Computed values

PBEsol ΔSCF on r2SCAN+rVV10 geometries run on α-cristobalite SiO2(101) with 2.4 OSiMe3 and 2.4 OH per nm², S atom (in COS; bonded to C) of reacted COS (turned into C2H3OS (with CH3 from the slab, on Si)), coverage 0.61 per nm² (remark: not checked against measurements; one of several forms of this termination; other products may be lower) finished: EB(S 2p3/2) − EB(S 2p3/2, S bonded to C in COS gas) = -3.50 eV